First-principles data

Formula  Case  Functional  Remark  Result
bare TiN(100) slab  Mo(CO)6 adsorbed on a full inhibitor layer of methanethiol (bound by MeSH → CH3S* + ½ H2; 6.2 per nm²), less one molecule per cell,, 1.78 nm² cell  r2SCAN+rVV10  not checked against measurements  adsorption energy for molecular (undissociated) adsorption, negative if favourable -0.38 eV
bare W(110)  (cyclopentadienyl)tris(dimethylamido)zirconium adsorbed on a full inhibitor layer of butanethiol (bound by BuSH → C4H9S* + ½ H2; 6.1 per nm²), less one molecule per cell,, 1.48 nm² cell, gas at 10 Pa  transition-state theory on r2SCAN+rVV10  not checked against measurements; the reference layer relaxed to a lower form; with estimated vibrations  log10 of the equilibrium site occupancy (fraction of sites) by the intact molecule at 250 °C, neglecting reactions -9.8
bare a-HfO2  tricarbonyl(trimethylenemethane)ruthenium adsorbed on a full inhibitor layer of aniline (bound by aniline → C6H6N* + H*; 1.7 per nm²), 1.19 nm² cell  transition-state theory on r2SCAN+rVV10  not checked against measurements; one patch of a glass that a learned potential made; with estimated vibrations  activation energy for molecular desorption from the Arrhenius equation at 250 °C 0.66 eV; log10 of the desorption prefactor of the molecularly adsorbed species in s⁻¹ at 250 °C 17.6; log10(k_des/s⁻¹) for molecular desorption at 150 °C 9.7; log10(k_des/s⁻¹) for molecular desorption at 250 °C 11.2; log10(k_des/s⁻¹) for molecular desorption at 350 °C 12.2
clean (0001) facet of Ru  reaction C2H5S2* → C2H4 + HS* + S* at a full inhibitor layer of 1,2-ethanedithiol (bound by ethanedithiol → C2H5S2* + ½ H2; 3.2 per nm²), 1.57 nm² cell  RPBE//r2SCAN+rVV10  r2SCAN+rVV10 missed its lab check on layers' densities and losses  ΔE‡ 0.04 eV
a-SiO2 (4.1 OH/nm²)  reaction [C10H22Si]H* + RuO4 → [C10H22Si]ORuO2(OH)* at a full inhibitor layer of (dimethylamino)dimethyl(octyl)silane (bound by SiMe2(nOct)(NMe2) + H* → SiC10H23* + C2H7N; 2.8 per nm²), 1.45 nm² cell, gas at 10 Pa  transition-state theory on optB88-vdW//r2SCAN+rVV10  not checked against measurements; one patch of a glass that a learned potential made; the reference layer relaxed to a lower form; the slab has a lower form; with estimated vibrations  log₁₀ of the net reaction rate per surface site (s⁻¹) at 150 °C, side reactions ignored -3.5; log₁₀ of the net reaction rate per surface site (s⁻¹) at 250 °C, side reactions ignored -2.8; log₁₀ of the net reaction rate per surface site (s⁻¹) at 350 °C, side reactions ignored -3.9
bare Cu(111)  reaction TiI4 → TiI3* + I* at a full inhibitor layer of butanethiol (bound by BuSH → C4H9S* + ½ H2; 6.1 per nm²), 1.48 nm² cell, gas at 10 Pa  transition-state theory on rev-vdW-DF2//r2SCAN+rVV10  not checked against measurements; a surface atom is drawn up, over an unknown barrier; from a constrained structure, not a true saddle; its electronic state is in doubt; the final products' energy is unknown; with estimated vibrations  log₁₀ of the net reaction rate per surface site (s⁻¹) at 250 °C, side reactions ignored -24.7; log₁₀ of the net reaction rate per surface site (s⁻¹) at 400 °C, side reactions ignored -19.4; log₁₀ of the net reaction rate per surface site (s⁻¹) at 550 °C, side reactions ignored -15.9